formula & symmetry & case & method & theoretical lowest direct bandgap [eV] \\
\hline
As1 Ga1 In1 P1 & R3m & (11-20) face, 4.1 Å film & PW91 & 1.925 \\
O2 Pb1 Sn1 & I-4m2 & free-standing 2D crystal, 1 layer & r2SCAN+rVV10 & 2.982 \\